First-principles data

According to r2SCAN+D3(BJ), a sheet of β-MgCl2 (space group P-3m1) (2 layers) has a conduction band minimum below the vacuum level of 1.77 eV.
According to PBE+D3(BJ), a sheet of orthorhombic ordered Sb₂Se₁.₅Te₁.₅ (space group Pmn2₁) (number of layers: 2) has a conduction band minimum below the vacuum level of 4.13 eV.
According to HSE06@PBE, a sheet of 1T-hafnium(IV) selenide (space group P3̄m1) (number of layers: 4) has a conduction band minimum below the vacuum level of 4.67 eV.
At the DFT-PBEsol level, a (100) slab of beta-NaFeO2-type magnesium silicon nitride (t_film = 13.2 Å) shows a conduction band minimum below the vacuum level of 2.58 eV.
According to r2SCAN+D4, a sheet of monoclinic Bi₃SbSeTe₅ (space group Pm) (1-layer-thick film) (remark: doubtful) has a conduction band minimum below the vacuum level of 4.26 eV.
At the HSE06@PBE level, a (010) slab of orthorhombic silicon(IV) oxide (SiO₂) (space group Pna2₁) (t_film = 14.1 Å) shows a conduction band minimum below the vacuum level of 3.70 eV. Measurements on SiO2 (phase not stated) find an electron affinity of 0.9 eV.
At the HSE06@PBE level, a (110) slab of orthorhombic germanium(IV) oxide (GeO₂) (space group C222₁) (t_film = 13.2 Å) shows a conduction band minimum below the vacuum level of 5.91 eV.
At the PBE+D3 level, a (0001) slab of ilmenite-type zinc tin trioxide (space group R3̄) (t_film = 14.0 Å) shows a conduction band minimum below the vacuum level of 4.78 eV.
According to HSE06@PBE, a sheet of ordered BiBr₀.₅Cl₂.₅ (remark: doubtful) has a conduction band minimum below the vacuum level of 3.91 eV.
According to DFT-PBEsol, the (11-20) surface of Al2O3 (space group R-3) (9.6 Å film) has a conduction band minimum below the vacuum level of 3.66 eV. Measurements on Al2O3 (phase not stated) find an electron affinity of 1 eV.
According to rev-vdW-DF2, a sheet of CdCl2-type cobaltous chloride (number of layers: 3) has a conduction band minimum below the vacuum level of 6.28 eV.
According to DFT-PBE, the (001) surface of cubic KBH4 (space group F-43m) (10.0 Å film) has a conduction band minimum below the vacuum level of 0.91 eV.
According to HSE06@PBE, a (100) slab of orthorhombic zinc germanium dinitride (t_film = 8.3 Å) has a conduction band minimum below the vacuum level of 4.21 eV.
At the DFT-r2SCAN level, a sheet of Bi₃SbTe₆ shows a conduction band minimum below the vacuum level of 4.34 eV.
At the DFT-PBE level, a (001) slab of orthorhombic BaAg₂SnS₄ (space group I222) (t_film = 12.5 Å) shows a conduction band minimum below the vacuum level of 4.12 eV.
At the HSE06@PBE level, the (11-20) surface of CdHgZnS3 (space group P3m1) (8.2 Å film) shows a conduction band minimum below the vacuum level of 4.28 eV.
At the DFT-PBEsol level, a (001) film of magnesium monoxide (MgO) (thickness of about 8 Å, with substitution of the outermost Mg by Zn) shows a conduction band minimum below the vacuum level of 3.68 eV.
According to PBE+D3(BJ), a sheet of β-gallium monoselenide (number of layers: 2) has a conduction band minimum below the vacuum level of 3.96 eV. In the lab, GaSe (phase not stated) shows an electron affinity of 3.35 eV.
At the DFT-PBEsol level, a (010) slab of monoclinic ordered Sn₀.₅Ge₀.₅O₂ (space group P2₁/c) (t_film = 9.3 Å) shows a conduction band minimum below the vacuum level of 6.37 eV.
At the SCAN level, a sheet of rhombohedral ordered In₀.₅Ga₀.₅S (space group R3m) (number of layers: 3) (remark: doubtful) shows a conduction band minimum below the vacuum level of 5.30 eV.
At the rVV10 level, the (010) surface of PbSnS2 (space group Amm2) (10.2 Å film) shows a conduction band minimum below the vacuum level of 4.12 eV.
At the DFT-PBEsol level, the (110) surface of Pb4CdTe5 (space group I4/m) (7.1 Å film) shows a conduction band minimum below the vacuum level of 3.45 eV.
At the DFT-PBEsol level, a (100) slab of tetragonal InAl₂P₃ (space group I4̄m2) (t_film = 4.0 Å) shows a conduction band minimum below the vacuum level of 3.81 eV.
At the DFT-PBE level, a (100) slab of tetragonal Sr₂ZrTiO₆ (space group I4/m) (t_film = 11.2 Å) shows a conduction band minimum below the vacuum level of 3.06 eV.
According to RPBE, a (0001) slab of hexagonal-diamond germanium (d_slab = 6.7 Å, hydrogen termination) has a conduction band minimum below the vacuum level of 3.64 eV.
According to DFT-PBE, a (112̄0) slab of trigonal In₂NAs (space group P3m1) (t_film = 3.9 Å) has a conduction band minimum below the vacuum level of 3.80 eV.
At the DFT-r2SCAN level, the (11-20) surface of Pb2SnS2Se (space group P3m1) (4.3 Å film) shows a conduction band minimum below the vacuum level of 3.16 eV.
At the PBE+D3 level, a sheet of rhombohedral Bi2Se3 (space group R-3m) (1 layer) shows a conduction band minimum below the vacuum level of 4.99 eV.
According to HSEsol, a sheet of As₂Se₂S has a conduction band minimum below the vacuum level of 3.51 eV.
According to DFT-PBEsol, a (010) slab of monoclinic YScN₂ (space group C2/m) (t_film = 5.0 Å) has a conduction band minimum below the vacuum level of 2.91 eV.
According to DFT-PBEsol, a sheet of monoclinic ordered HfSe₁.₅S₀.₅ (space group Cm) (number of layers: 2) has a conduction band minimum below the vacuum level of 5.25 eV.
At the DFT-PBE level, a (001) slab of orthorhombic BaSiN₂ (space group Cmce) (t_film = 7.6 Å) shows a conduction band minimum below the vacuum level of 1.22 eV.